DFT results

Calculations on RbK2BiI6 (space group R3, #146) with DFT-r2SCAN yield a computed width of the largest electronic gap close to E_F of 3.372 eV and a computed HOMO-LUMO energy gap ΔE_HL of 3.372 eV.
With HSE12s, we obtain for an arsenic dopant on a sulfur site (2-fold site) in SrB2S4 (space group R-3, #148) (sublattice concentration 1/24) a computed width of the largest electronic gap close to E_F of 1.679 eV, a computed HOMO-LUMO energy gap ΔE_HL of 1.359 eV, a net spin magnetisation per cell of 1 Bohr magnetons and a largest on-site spin moment of 0.228 Bohr magnetons.
With AM05, we obtain for Sr4N2BrI (space group R-3m) a computed width of the largest electronic gap close to E_F of 1.861 eV and a computed HOMO-LUMO energy gap ΔE_HL of 1.861 eV.
Calculations on an arsenic dopant on a tellurium site in Rb2ZnTe2 (space group Ibam, #72) (sublattice concentration 1/12) with DFT-HSE06 yield a computed width of the largest electronic gap close to E_F of 1.335 eV, a computed HOMO-LUMO energy gap ΔE_HL of 1.261 eV, a net spin magnetisation per cell of 1 Bohr magnetons and a largest on-site spin moment of 0.436 Bohr magnetons.